Simulation summary

[vdW-DF-cx] orthorhombic Co5IrSc6 (Cmmm): calculated band gap E_g = 0.00 eV
[HSE06] trigonal Ir3Mg2Sb (P-3m1): calculated band gap E_g = 0.00 eV
[vdW-DF3-opt2] monoclinic PtLaGeSi (P21/m): calculated band gap E_g = 0.00 eV
[HSE06] Ni2Ga2Al (P-3m1), (11-20) surface, 6.0 Å film: calculated band gap E_g = 0.00 eV
[HSE06] Yb2Sb4O8BrCl (I4/mmm) (remark: 4f levels left out): calculated band gap E_g = 0.00 eV
[HSE06] WMoC2 (Imm2), (100) surface, 4.3 Å film: calculated band gap E_g = 0.00 eV [experiment: bulk WMoC2 (hexagonal, P-6m2): band gap = 0 eV (a metal, no gap)]
[HSE06] triclinic Fe2W5MoS8 (P1) (remark: doubtful: the cells may be in different spin or electronic states, so their differences needn't come from the stated change): calculated band gap E_g = 0.81 eV
[HISS] trigonal Mn2SrF6 (P-31m), (10-11) face, slab thickness = 14.0 Å: calculated band gap E_g = 5.50 eV